Relaxed structures from a DFT study of interstitial C near the interface of Al2O3 on 4H-SiC(0001)

They can include metastable forms and reference structures, such as a clean host or a free molecule. Learned potentials proposed many of the starting structures, and made any amorphous part.

A periodic cell (Al50C76H4O81Si75, charge +2), relaxed in r2SCAN:
286
Lattice="11.0974 0 0 -0.4268 11.0892 0 0.2194 0.2714 24.2736" pbc="T T T"
C 8.179 0.786 0.111
C 5.592 9.619 0.135
C 10.326 3.067 0.218
C 7.314 3.731 0.203
C 4.282 4.415 0.156
C 6.492 6.639 0.18
C 0.453 8.192 0.195
C 8.713 8.909 0.187
C 0.068 0.084 0.272
C 5.175 1.505 0.308
C 3.434 7.5 0.254
C 2.589 10.471 0.253
C 2.216 2.323 0.367
C 1.294 5.22 0.37
C 9.462 5.965 0.42
Si 4.745 6.16 0.692
Si 6.944 8.4 0.661
Si 6.487 0.254 0.772
Si 8.606 2.509 0.776
Si 5.611 3.256 0.826
Si 1.709 7 0.85
Si 3.922 9.208 0.835
Si 9.012 10.677 0.819
Si 0.461 1.83 0.87
Si 7.73 5.433 0.874
Si 0.879 9.885 0.858
Si 3.492 1.061 0.969
Si 2.639 4.04 0.986
Si 10.705 4.724 1.04
Si 9.928 7.686 0.955
C 7 8.453 2.558
C 6.467 0.284 2.716
C 8.596 2.511 2.721
C 5.599 3.259 2.749
C 4.746 6.208 2.665
C 3.906 9.192 2.741
C 9.044 10.666 2.73
C 3.475 1.041 2.825
C 0.496 1.796 2.773
C 2.623 4.015 2.842
C 7.728 5.461 2.78
C 1.759 6.955 2.775
C 9.902 7.698 2.82
C 0.929 9.915 2.764
C 10.715 4.73 2.879
Si 5.281 7.955 2.995
Si 8.187 7.192 3.347
Si 7.341 10.166 3.313
Si 1.754 0.549 3.409
Si 9.873 1.301 3.378
Si 6.89 2.017 3.356
Si 3.91 2.774 3.428
Si 8.992 4.222 3.424
Si 6.016 4.982 3.374
Si 3.048 5.747 3.396
Si 0.064 6.462 3.448
Si 2.19 8.677 3.391
Si 10.308 9.433 3.395
Si 4.344 10.895 3.403
Si 0.907 3.501 3.451
C 5.575 8.031 4.837
C 7.313 10.177 5.245
C 1.74 0.547 5.307
C 9.855 1.3 5.287
C 6.863 2.008 5.274
C 3.884 2.762 5.321
C 0.882 3.492 5.333
C 8.981 4.234 5.316
C 5.99 4.988 5.3
C 2.989 5.7 5.309
C 0.045 6.452 5.331
C 8.181 7.184 5.269
C 2.122 8.676 5.305
C 10.275 9.431 5.294
C 4.299 10.877 5.316
C 4.687 7.808 5.7
Si 6.439 0.293 5.928
Si 3.438 1.051 5.945
Si 0.458 1.773 5.949
Si 8.561 2.511 5.935
Si 5.597 3.231 5.937
Si 7.713 5.468 5.938
Si 9.888 7.697 5.932
Si 0.853 9.931 5.945
Si 9.022 10.68 5.922
Si 2.575 3.957 5.957
Si 10.694 4.725 5.954
Si 1.726 6.942 5.968
Si 7.103 8.496 5.958
Si 4.629 5.964 6.091
Si 3.654 9.321 6.096
C 6.426 0.285 7.805
C 3.438 1.039 7.828
C 0.456 1.767 7.829
C 8.551 2.511 7.82
C 5.59 3.253 7.823
C 2.592 3.987 7.84
C 10.697 4.727 7.832
C 7.715 5.478 7.811
C 1.738 6.941 7.843
C 9.844 7.7 7.805
C 6.837 8.423 7.793
C 0.88 9.902 7.829
C 8.982 10.653 7.803
C 4.713 6.175 7.91
C 3.831 9.193 7.918
Si 8.121 0.786 8.457
Si 5.155 1.527 8.453
Si 2.161 2.266 8.479
Si 10.26 2.994 8.456
Si 7.293 3.764 8.48
Si 4.295 4.438 8.518
Si 1.304 5.21 8.486
Si 9.422 5.977 8.46
Si 6.447 6.684 8.485
Si 3.421 7.434 8.521
Si 0.45 8.173 8.476
Si 8.569 8.93 8.463
Si 5.573 9.67 8.487
Si 2.553 10.438 8.529
Si 10.694 11.13 8.46
C 8.097 0.777 10.344
C 5.154 1.54 10.316
C 10.248 2.981 10.331
C 9.434 5.996 10.323
C 8.549 8.933 10.326
C 10.701 11.11 10.335
C 2.173 2.272 10.38
C 7.296 3.791 10.387
C 4.301 4.467 10.387
C 1.307 5.198 10.381
C 6.443 6.699 10.357
C 3.43 7.433 10.394
C 0.459 8.156 10.359
C 5.565 9.644 10.374
C 2.576 10.424 10.404
Si 0.448 1.756 10.929
Si 8.531 2.499 10.923
Si 8.972 10.655 10.935
Si 6.386 0.286 11.001
Si 3.466 1.063 10.997
Si 5.602 3.25 10.97
Si 2.592 3.991 10.993
Si 10.666 4.722 10.96
Si 4.744 6.208 10.987
Si 1.721 6.91 11.004
Si 9.834 7.714 10.982
Si 6.852 8.418 11.02
Si 3.856 9.16 10.995
Si 0.874 9.874 10.987
Si 7.767 5.535 11.057
H 0.479 1.709 12.4
O 10.561 4.676 12.539
H 4.731 6.187 12.475
O 6.164 0.325 12.621
O 8.411 2.444 12.574
O 5.583 3.181 12.63
O 9.727 7.896 12.625
O 6.891 8.29 12.613
O 3.751 9.249 12.636
O 0.86 9.663 12.62
O 9.054 10.739 12.561
O 3.615 1.146 12.661
O 2.737 4.006 12.663
O 7.98 5.71 12.678
O 1.803 6.864 12.657
Al 4.245 10.821 13.509
Al 3.956 2.874 13.621
Al 8.099 7.441 13.58
Al 9.348 4.124 13.69
Al 1.981 8.477 13.719
Al 10.176 9.433 13.722
Al 9.565 1.053 13.773
Al 6.894 2.377 13.786
Al 2.543 5.43 13.962
O 10.323 2.635 14.135
O 10.511 11.138 14.398
O 7.957 1.036 14.613
O 7.734 3.783 14.607
O 8.689 8.927 14.624
O 2.702 10.164 14.608
O 5.131 1.931 14.654
O 3.924 4.396 14.745
O 2.874 7.096 14.739
O 2.066 1.758 14.841
O 0.45 8.716 14.793
Al 1.122 11.128 14.88
O 1.249 4.585 14.972
Al 0.702 2.844 15.056
O 9.753 5.256 15.06
O 5.16 10.443 15.139
O 7.607 6.835 15.246
Al 7.923 5.154 15.749
Al 6.688 11.174 15.78
Al 0.123 5.522 15.996
Al 3.832 9.62 16.077
Al 8.145 8.393 16.23
Al 4.754 1.391 16.277
Al 4.45 4.416 16.427
Al 2.853 7.175 16.5
O 10.965 2.406 16.625
Al 0.381 8.617 16.619
O 0.605 10.718 16.604
O 0.993 6.893 16.669
O 6.244 4.401 16.758
O 4.538 8.009 16.821
O 2.319 8.898 16.85
O 6.414 1.382 16.902
O 7.374 10.018 16.902
O 3.484 11.129 17.033
O 4.068 2.795 17.144
O 9.706 8.456 17.153
O 8.886 5.076 17.327
O 3.266 5.549 17.272
Al 0.239 0.97 17.568
O 0.339 4.714 17.643
Al 6.862 2.957 17.684
Al 10.037 3.581 17.748
O 7.301 7.452 17.718
Al 1.924 10.466 17.853
O 8.538 2.625 18.081
Al 5.638 7.784 18.195
O 1.854 1.129 18.376
Al 1.875 5.194 18.399
Al 8.668 6.503 18.36
O 9.663 11.222 18.534
Al 3.286 2.145 18.584
O 0.588 9.087 18.596
Al 7.122 10.319 18.679
O 5.545 9.488 18.878
Al 9.907 9.109 18.967
O 10.644 2.609 19.219
O 2.388 3.586 19.201
O 6.181 3.461 19.348
Al 9.158 1.464 19.391
O 9.842 7.264 19.43
O 2.689 10.02 19.356
O 4.608 1.203 19.466
O 5.369 6.454 19.495
O 7.373 0.816 19.563
O 8.187 9.304 19.602
Al 4.309 10.488 19.641
O 1.696 6.452 19.677
O 8.151 5.532 19.771
Al 1.786 8.426 19.809
Al 6.493 5.117 19.918
Al 1.024 2.845 20.091
Al 5.943 2.042 20.433
O 3.391 8.135 20.583
Al 9.449 6.298 20.916
O 10.229 9.724 20.903
O 1.535 1.376 21.023
Al 4.431 6.886 21.017
O 9.634 1.172 21.197
O 0.688 4.18 21.18
Al 1.517 5.812 21.412
Al 8.55 9.196 21.378
O 4.525 10.341 21.41
Al 11.177 0.272 21.47
O 1.38 9.095 21.505
O 4.437 2.557 21.596
O 3.43 5.476 21.595
O -0.057 6.839 21.74
O 8.309 7.414 21.725
O 7.213 2.338 21.791
O 6.453 5.141 21.765
O 5.728 7.876 21.832
O 9.259 4.694 22.02
Al 3.043 9.338 21.999
O 7.3 10.355 21.964
Al 2.995 1.445 22.101
Al 8.273 0.947 22.357
Al 5.77 9.602 22.431
Al 7.666 3.956 22.499
Al 6.894 6.779 22.521
Al 0.029 8.513 22.505
Al 3.95 4.06 22.586
Al 10.854 4.193 22.718
O 2.774 10.965 23.018
O 0.431 0.398 23.127
O 3.514 8.055 23.111
O 9.441 9.187 23.074
O 2.618 2.813 23.172
O 1.239 5.247 23.219
H 5.361 1.776 23.487
H 9.734 6.276 23.605

A periodic cell (Al50C76H4O81Si75, charge +2), relaxed in r2SCAN:
286
Lattice="11.0974 0 0 -0.4268 11.0892 0 0.2194 0.2714 24.2736" pbc="T T T"
C 8.162 0.764 0.114
C 4.26 4.367 0.11
C 10.311 3.048 0.211
C 7.3 3.712 0.197
C 6.472 6.614 0.179
C 3.414 7.47 0.233
C 0.421 8.175 0.196
C 8.669 8.882 0.238
C 5.572 9.591 0.152
C 0.041 0.057 0.282
C 5.16 1.469 0.295
C 2.195 2.293 0.349
C 2.566 10.442 0.251
C 1.278 5.2 0.36
C 9.447 5.948 0.417
Si 4.714 6.107 0.645
Si 6.889 8.363 0.718
Si 6.473 0.227 0.778
Si 8.592 2.49 0.772
Si 5.593 3.223 0.799
Si 1.685 6.984 0.838
Si 3.897 9.177 0.835
Si 8.985 10.653 0.836
Si 0.441 1.807 0.864
Si 7.718 5.416 0.87
Si 0.856 9.862 0.865
Si 3.473 1.035 0.955
Si 2.622 4.01 0.961
Si 10.69 4.707 1.034
Si 9.902 7.667 0.972
C 4.699 6.113 2.559
C 6.457 0.262 2.72
C 8.587 2.497 2.718
C 5.587 3.221 2.722
C 6.901 8.402 2.67
C 3.879 9.164 2.741
C 9.01 10.638 2.747
C 3.459 1.019 2.809
C 0.476 1.774 2.767
C 2.599 3.98 2.818
C 7.718 5.448 2.777
C 1.738 6.944 2.766
C 9.867 7.683 2.838
C 0.907 9.897 2.772
C 10.705 4.718 2.873
Si 5.16 7.832 3.007
Si 6.884 1.999 3.347
Si 6.006 4.942 3.326
Si 1.741 0.535 3.405
Si 9.857 1.282 3.38
Si 3.898 2.755 3.409
Si 0.892 3.483 3.441
Si 8.985 4.212 3.42
Si 3.021 5.711 3.353
Si 0.047 6.454 3.449
Si 8.149 7.179 3.39
Si 2.178 8.667 3.398
Si 10.29 9.418 3.407
Si 7.307 10.137 3.352
Si 4.334 10.882 3.389
C 5.099 7.519 4.857
C 1.747 0.553 5.304
C 9.867 1.311 5.289
C 6.884 2.02 5.266
C 3.89 2.781 5.303
C 0.894 3.502 5.324
C 8.998 4.249 5.312
C 6.029 4.946 5.256
C 3.01 5.717 5.274
C 0.06 6.469 5.332
C 8.145 7.217 5.308
C 2.197 8.694 5.318
C 10.294 9.434 5.305
C 7.332 10.198 5.273
C 4.314 10.957 5.296
C 5.279 8.442 5.694
Si 6.461 0.324 5.931
Si 3.434 1.085 5.936
Si 0.471 1.784 5.945
Si 8.578 2.527 5.932
Si 5.609 3.225 5.921
Si 2.588 3.981 5.939
Si 10.712 4.74 5.949
Si 7.727 5.478 5.935
Si 9.887 7.705 5.941
Si 0.886 9.929 5.947
Si 9.048 10.693 5.933
Si 4.69 5.979 5.963
Si 1.759 6.965 5.957
Si 7.124 8.555 6.077
Si 3.727 9.403 6.092
C 6.446 0.307 7.809
C 3.456 1.06 7.819
C 0.479 1.789 7.826
C 8.57 2.528 7.818
C 5.608 3.276 7.805
C 2.614 4.016 7.82
C 10.716 4.745 7.828
C 7.734 5.493 7.808
C 4.752 6.245 7.8
C 1.762 6.959 7.832
C 9.871 7.716 7.816
C 0.903 9.919 7.832
C 9.012 10.673 7.816
C 6.908 8.46 7.895
C 3.86 9.221 7.915
Si 5.171 1.552 8.448
Si 8.144 0.805 8.461
Si 2.185 2.294 8.469
Si 10.281 3.013 8.453
Si 7.312 3.782 8.471
Si 4.322 4.493 8.465
Si 1.325 5.233 8.475
Si 9.443 5.994 8.461
Si 6.475 6.71 8.481
Si 3.45 7.462 8.484
Si 0.477 8.188 8.475
Si 8.626 8.956 8.507
Si 5.602 9.698 8.518
Si 2.573 10.458 8.526
Si 10.723 11.153 8.464
C 8.119 0.796 10.348
C 5.173 1.565 10.311
C 10.269 3 10.328
C 4.326 4.505 10.345
C 9.454 6.014 10.325
C 10.727 11.134 10.341
C 2.197 2.298 10.368
C 7.317 3.809 10.377
C 1.327 5.22 10.371
C 6.462 6.717 10.352
C 3.459 7.456 10.368
C 0.485 8.175 10.36
C 8.587 8.956 10.36
C 5.588 9.674 10.396
C 2.598 10.447 10.402
Si 0.475 1.781 10.928
Si 8.552 2.52 10.92
Si 5.619 3.28 10.95
Si 8.999 10.679 10.947
Si 6.407 0.317 11.009
Si 3.485 1.087 10.991
Si 2.62 4.02 10.97
Si 10.687 4.739 10.959
Si 4.764 6.232 10.973
Si 1.75 6.931 10.99
Si 9.864 7.727 10.996
Si 6.876 8.436 11.027
Si 3.877 9.182 10.992
Si 0.897 9.894 10.99
Si 7.785 5.551 11.052
H 0.515 1.739 12.4
O 10.578 4.685 12.538
H 4.739 6.202 12.461
O 6.182 0.372 12.632
O 8.424 2.466 12.571
O 5.596 3.21 12.612
O 2.77 4.032 12.641
O 1.831 6.883 12.644
O 9.752 7.898 12.641
O 6.906 8.294 12.618
O 3.771 9.271 12.633
O 0.877 9.68 12.623
O 9.069 10.758 12.571
O 3.628 1.169 12.656
O 7.994 5.718 12.675
Al 4.253 10.844 13.509
Al 3.992 2.907 13.598
Al 8.113 7.44 13.584
Al 9.357 4.124 13.681
Al 1.988 8.487 13.719
Al 10.179 9.439 13.732
Al 9.577 1.057 13.789
Al 6.903 2.374 13.773
Al 2.552 5.438 13.956
O 10.335 2.639 14.132
O 10.512 11.138 14.415
O 7.968 1.041 14.618
O 5.14 1.948 14.644
O 7.738 3.783 14.6
O 8.692 8.929 14.627
O 2.708 10.162 14.611
O 3.934 4.409 14.74
O 2.873 7.101 14.74
O 0.458 8.729 14.797
O 2.063 1.742 14.863
Al 1.122 11.117 14.893
O 1.259 4.583 14.966
Al 0.71 2.838 15.063
O 9.759 5.257 15.053
O 5.158 10.463 15.141
O 7.613 6.834 15.246
Al 7.928 5.15 15.74
Al 6.693 11.183 15.785
Al 0.128 5.518 15.99
Al 3.831 9.622 16.078
Al 8.142 8.392 16.231
Al 4.75 1.391 16.262
Al 4.45 4.417 16.426
Al 2.849 7.175 16.502
O 10.958 2.397 16.624
Al 0.378 8.619 16.624
O 0.6 10.709 16.617
O 0.989 6.894 16.663
O 6.243 4.402 16.757
O 4.538 8.009 16.817
O 6.409 1.386 16.898
O 2.319 8.898 16.862
O 7.369 10.018 16.905
O 3.477 11.132 17.032
O 4.065 2.795 17.135
O 9.702 8.458 17.151
O 8.886 5.066 17.318
O 3.263 5.548 17.272
Al 0.233 0.965 17.575
O 0.34 4.705 17.635
Al 6.858 2.956 17.681
Al 10.034 3.573 17.744
O 7.296 7.448 17.719
Al 1.922 10.466 17.86
O 8.532 2.619 18.082
Al 5.631 7.776 18.196
O 1.85 1.13 18.38
Al 1.874 5.183 18.4
Al 8.654 6.484 18.355
O 9.664 11.212 18.547
Al 3.29 2.138 18.576
O 0.576 9.076 18.605
Al 7.114 10.311 18.683
O 5.538 9.478 18.882
Al 9.894 9.086 18.965
O 10.639 2.598 19.213
O 2.387 3.575 19.202
O 6.169 3.449 19.346
Al 9.15 1.457 19.391
O 9.828 7.247 19.422
O 2.672 10.025 19.37
O 4.607 1.187 19.456
O 5.362 6.443 19.494
O 7.366 0.809 19.561
O 8.183 9.301 19.608
Al 4.299 10.472 19.648
O 1.682 6.442 19.675
O 8.142 5.506 19.76
Al 1.775 8.41 19.806
Al 6.482 5.104 19.917
Al 1.021 2.825 20.085
Al 5.938 2.023 20.425
O 3.393 8.13 20.559
Al 9.435 6.278 20.909
O 1.509 1.35 21.026
Al 4.416 6.873 21.015
O 10.209 9.691 20.953
O 9.617 1.16 21.198
O 0.676 4.163 21.171
Al 1.495 5.802 21.407
Al 8.518 9.176 21.39
O 4.51 10.33 21.419
Al 11.153 0.258 21.475
O 1.366 9.053 21.501
O 4.416 2.528 21.583
O 3.411 5.461 21.581
O 11.014 6.821 21.739
O 8.286 7.391 21.703
O 7.197 2.323 21.79
O 6.444 5.128 21.761
O 5.712 7.861 21.837
O 9.245 4.674 22.013
Al 3.024 9.321 21.988
O 7.272 10.344 21.965
Al 2.981 1.414 22.09
Al 8.255 0.931 22.361
Al 5.75 9.583 22.445
Al 7.653 3.941 22.494
Al 6.882 6.765 22.52
Al -0.011 8.509 22.499
Al 3.917 4.028 22.558
Al 10.84 4.174 22.709
O 2.742 10.937 23.015
O 0.387 0.336 23.135
O 3.491 8.037 23.093
O 9.369 9.136 23.111
O 2.583 2.78 23.152
O 1.224 5.229 23.21
H 5.351 1.728 23.474
H 9.727 6.27 23.603

A periodic cell (Al50C76H4O81Si75, charge +4), relaxed in r2SCAN:
286
Lattice="11.0974 0 0 -0.4268 11.0892 0 0.2194 0.2714 24.2736" pbc="T T T"
C 8.166 0.792 0.116
C 0.365 8.275 0.132
C 10.306 3.064 0.188
C 7.307 3.747 0.21
C 4.288 4.439 0.162
C 1.285 5.206 0.193
C 6.489 6.658 0.237
C 5.571 9.635 0.179
C 0.04 0.078 0.286
C 5.166 1.52 0.317
Si 1.679 7.042 0.316
C 8.649 8.916 0.251
C 2.58 10.478 0.286
C 2.208 2.338 0.368
C 9.455 5.989 0.411
C 3.45 7.504 0.389
Si 6.479 0.274 0.797
Si 8.592 2.516 0.776
Si 5.61 3.27 0.838
Si 4.76 6.165 0.764
Si 6.864 8.406 0.799
Si 0.448 1.852 0.861
Si 7.731 5.445 0.893
Si 3.92 9.234 0.905
Si 0.873 9.906 0.879
Si 8.973 10.696 0.868
Si 3.487 1.08 0.984
Si 2.644 4.073 0.957
Si 10.699 4.735 0.976
Si 9.885 7.709 0.963
C 1.214 6.791 2.275
C 6.481 0.308 2.724
C 8.589 2.505 2.717
C 4.788 6.227 2.718
C 6.89 8.454 2.721
C 3.472 1.063 2.832
C 0.487 1.806 2.765
C 5.602 3.271 2.753
C 2.611 4.05 2.829
C 10.681 4.679 2.837
C 7.744 5.469 2.788
C 9.82 7.734 2.83
C 3.939 9.248 2.786
C 0.92 9.921 2.784
C 9.025 10.666 2.762
C 2.153 7.106 3.063
Si 1.751 0.58 3.424
Si 9.866 1.305 3.397
Si 6.892 2.029 3.371
Si 3.916 2.785 3.434
Si 8.969 4.197 3.426
Si 6.057 4.979 3.401
Si 8.114 7.212 3.414
Si 5.202 7.961 3.387
Si 10.295 9.448 3.438
Si 7.318 10.171 3.39
Si 4.378 10.954 3.428
Si 0.909 3.509 3.461
Si 3.239 5.64 3.534
Si -0.206 6.391 3.477
Si 2.288 8.917 3.53
C 1.759 0.567 5.314
C 9.872 1.308 5.298
C 6.885 2.037 5.281
C 3.902 2.784 5.32
C 0.917 3.517 5.336
C 9.011 4.247 5.315
C 6.03 5 5.299
C 0.056 6.473 5.31
C 8.156 7.216 5.305
C 5.178 7.954 5.293
C 10.303 9.446 5.319
C 7.313 10.169 5.29
C 4.335 10.918 5.312
C 3.072 5.727 5.369
C 2.201 8.726 5.365
Si 6.468 0.317 5.932
Si 3.472 1.056 5.942
Si 8.58 2.527 5.94
Si 5.616 3.273 5.935
Si 7.735 5.489 5.939
Si 9.859 7.725 5.942
Si 6.884 8.453 5.938
Si 9.011 10.676 5.934
Si 0.476 1.792 5.952
Si 2.621 3.994 5.977
Si 10.718 4.735 5.958
Si 4.782 6.238 5.97
Si 1.769 6.972 5.951
Si 3.926 9.2 5.967
Si 0.897 9.948 5.973
C 6.456 0.305 7.813
C 3.471 1.052 7.821
C 0.488 1.787 7.832
C 8.579 2.529 7.826
C 5.617 3.277 7.819
C 2.623 4.005 7.847
C 10.725 4.746 7.832
C 7.743 5.495 7.817
C 4.761 6.231 7.842
C 1.764 6.958 7.828
C 9.873 7.715 7.811
C 6.882 8.446 7.821
C 3.903 9.185 7.843
C 0.913 9.919 7.841
C 9.016 10.672 7.816
Si 5.18 1.552 8.45
Si 8.144 0.804 8.464
Si 2.196 2.283 8.478
Si 10.285 3.014 8.46
Si 7.311 3.789 8.481
Si 4.332 4.503 8.475
Si 1.333 5.235 8.482
Si 9.44 6.002 8.463
Si 6.464 6.724 8.484
Si 3.47 7.461 8.481
Si 0.477 8.192 8.472
Si 8.582 8.95 8.461
Si 5.605 9.678 8.487
Si 2.616 10.427 8.482
Si 10.725 11.152 8.467
C 8.128 0.791 10.349
C 5.185 1.556 10.312
C 10.281 2.991 10.335
C 9.458 6.014 10.325
C 8.583 8.949 10.331
C 10.741 11.126 10.341
C 2.211 2.282 10.373
C 7.32 3.809 10.386
C 4.333 4.492 10.359
C 1.335 5.21 10.375
C 6.471 6.712 10.358
C 3.464 7.446 10.369
C 0.492 8.167 10.352
C 5.597 9.661 10.376
C 2.621 10.425 10.372
Si 0.495 1.764 10.943
Si 8.565 2.509 10.936
Si 6.426 0.292 11.017
Si 3.504 1.057 10.993
Si 5.628 3.263 10.977
Si 2.635 4 10.988
Si 10.704 4.726 10.969
Si 4.776 6.215 10.99
Si 1.764 6.918 11.002
Si 9.877 7.721 10.998
Si 6.896 8.425 11.032
Si 3.897 9.159 10.999
Si 0.924 9.875 10.989
Si 9.017 10.661 10.951
Si 7.8 5.54 11.072
H 0.534 1.725 12.412
O 10.561 4.696 12.542
H 4.751 6.199 12.476
O 6.192 0.344 12.63
O 8.424 2.469 12.577
O 5.591 3.188 12.63
O 1.836 6.871 12.65
O 9.756 7.903 12.633
O 6.915 8.298 12.621
O 3.786 9.259 12.634
O 0.901 9.66 12.615
O 9.078 10.75 12.571
O 3.636 1.135 12.652
O 2.762 4.012 12.653
O 7.999 5.724 12.685
Al 4.264 10.827 13.517
Al 3.951 2.862 13.635
Al 8.122 7.447 13.594
Al 9.358 4.112 13.698
Al 1.994 8.478 13.729
Al 10.202 9.434 13.741
Al 9.595 1.046 13.799
Al 6.901 2.374 13.79
Al 2.567 5.431 13.967
O 10.353 2.634 14.116
O 10.551 11.138 14.399
O 7.981 1.035 14.617
O 5.148 1.923 14.649
O 7.744 3.777 14.61
O 8.704 8.933 14.627
O 2.716 10.165 14.612
O 3.936 4.39 14.747
O 2.885 7.096 14.743
O 2.113 1.78 14.822
O 0.461 8.704 14.796
Al 1.153 11.151 14.907
Al 0.729 2.845 15.047
O 1.262 4.588 14.96
O 9.76 5.25 15.06
O 5.167 10.454 15.149
O 7.62 6.835 15.248
Al 7.927 5.149 15.749
Al 6.707 11.171 15.779
Al 0.133 5.517 15.988
Al 3.833 9.62 16.083
Al 8.149 8.385 16.228
Al 4.777 1.374 16.272
Al 4.466 4.409 16.426
Al 2.859 7.171 16.505
O 10.979 2.379 16.595
Al 0.39 8.606 16.618
O 0.623 10.748 16.625
O 1 6.88 16.678
O 6.259 4.403 16.759
O 4.539 8.016 16.828
O 2.311 8.895 16.847
O 6.436 1.376 16.906
O 7.367 10.004 16.906
O 3.488 11.13 17.046
O 4.097 2.782 17.142
O 9.712 8.45 17.141
O 8.893 5.053 17.325
O 3.282 5.542 17.269
Al 0.247 0.989 17.623
O 0.346 4.683 17.626
Al 6.876 2.957 17.681
Al 10.048 3.552 17.714
O 7.307 7.439 17.72
Al 1.93 10.452 17.865
O 8.55 2.615 18.1
Al 5.647 7.781 18.187
O 1.878 1.113 18.439
Al 1.882 5.167 18.373
Al 8.663 6.474 18.358
Al 3.325 2.127 18.579
O 0.567 9.09 18.614
O 9.669 11.163 18.55
Al 7.103 10.318 18.673
Al 9.874 9.105 18.924
O 5.547 9.465 18.915
O 10.703 2.488 19.133
O 2.416 3.567 19.193
O 6.176 3.453 19.346
O 2.72 9.936 19.337
Al 9.16 1.43 19.381
O 9.81 7.27 19.436
O 4.616 1.169 19.495
O 5.373 6.465 19.508
O 7.371 0.811 19.569
O 1.67 6.428 19.643
O 8.172 9.312 19.601
Al 4.306 10.459 19.669
O 8.143 5.509 19.771
Al 1.754 8.405 19.81
Al 6.485 5.108 19.92
Al 1.055 2.78 20.042
Al 5.964 2.03 20.425
O 3.302 8.058 20.683
Al 9.405 6.306 20.92
Al 4.399 6.824 20.997
O 10.167 9.691 21.005
O 1.529 1.355 21.079
O 0.599 4.138 21.071
O 9.637 1.178 21.195
Al 1.467 5.756 21.338
Al 8.463 9.19 21.371
Al 11.169 0.263 21.473
O 1.331 9.159 21.486
O 4.465 10.275 21.453
O 4.46 2.534 21.603
O 3.407 5.42 21.565
O 11.016 6.856 21.744
O 8.204 7.411 21.694
O 7.215 2.343 21.797
O 6.413 5.146 21.777
O 9.222 4.703 22.022
O 5.559 7.851 21.991
Al 2.983 9.285 22.025
O 7.243 10.377 21.954
Al 3.037 1.418 22.102
Al 8.269 0.954 22.359
Al -0.083 8.592 22.42
Al 7.638 3.965 22.504
Al 5.748 9.618 22.481
Al 3.967 4.044 22.577
Al 10.805 4.107 22.637
Al 6.825 6.783 22.569
O 1.221 5.088 23.097
O 9.279 9.131 23.133
O 2.749 10.932 23.053
O 0.307 0.271 23.157
O 2.652 2.782 23.181
O 3.104 7.877 23.234
H 5.362 1.786 23.496
H 9.722 6.309 23.596
